Calculated properties

aqueous species CoCl(OH)(H$_{2}$O)$_{4}$⁺, octahedral, singlet by B3LYP-D4/C-PCM with 12 explicit outer waters (remark: a species may have a lower form) → Co–Cl bond length (avg.) 2.254 Å, mean Co–OH bond distance 1.883 Å, average Co–OH₂ bond length 1.950 Å, number of solute–outer water hydrogen bonds with the solute as donor 8, no. of H-bonds accepted from outer H₂O 4